First-principles data

Within rev-vdW-DF2, (CH$_3$)$_3$CNH$_2$ adsorbed on Cl-precovered Mo(110) with 8.0 Cl atoms per nm² (cell cross-section 1.12 nm^2) (remark: the layer rearranges into a higher form than its reference, and a lower one may exist) is found to have a d$_{min}$(N–Mo), adsorbate N to surface Mo of 2.39 Å, a d$_{max}$(C-C) within the adsorbate of 1.54 Å and an adsorbate C–N bond length of 1.52 Å.